Simulation summary

At the DFT (PBEsol) level, monoclinic Sr2MnZnO2Se2 (#8) (lattice fixed to that of Sr2MnZnO2S2) shows a net spin moment of 0.00 μB per atom.

According to DFT (PBEsol), cubic intermetallic ZrRhBi (#216) has an effective mass of electrons of 1.61 m_e.

At the DFT (PBEsol) level, Ag2CdPbO4 (I-42m) shows a volume per atom of 16.7 Å³ per atom.

According to OFR2, hexagonal scandium tungsten boride (Sc2WB6) (#191) has a volume per atom of 9.3 Å³ per atom.

At the DFT (PBEsol) level, β-HgS (uniaxial [001] strain of -1%) shows a softest optical mode frequency at q = 0 (negative if unstable) of 173.3 cm⁻¹.

According to OFR2, tetragonal intermetallic Pd2AgSn (#123) (lattice fixed to that of Au2AgSn) (remark: doubtful) has a Fermi-surface average of vF of 6.939 10⁵ m/s.

At the HSE06 hybrid DFT level, cubic intermetallic MgTiIrTl (#216) shows a calculated E_gap of 1.07 eV.

According to r2SCAN meta-GGA, cubic titanium gallium carbide (Ti6Ga2C) (#225) has a density of electronic states g(E) within roughly 0.2 eV on either side of the Fermi level of 1.016 states/eV per atom, a spin polarisation near the Fermi level of -22.82 % and a maximum local spin moment of 0.366 μB.

At the PET-MAD-S 1.6 (machine-learned potential) level, monoclinic HgZn3S2Se2 (#6) shows a formation energy from the elements of -0.75 eV per atom.

At the r2SCAN-L level, tetragonal cesium potassium telluride (Cs3KTe2) (#115) shows a volume per atom of 55.7 Å³ per atom.

At the PET-MAD-S 1.6 (machine-learned potential) level, tetragonal intermetallic VAgGa (#129) shows a formation energy from the elements of -0.11 eV per atom.

According to PET-OMat-S (machine-learned potential), tetragonal zinc indium aluminum sulfide (ZnInAlS4) (#82) (biaxial ε∥ = -3%, (100) plane) has a strain energy Es of 8.501 meV atom⁻¹ and a mean in-plane stress (negative in compression) of -2.018 GPa.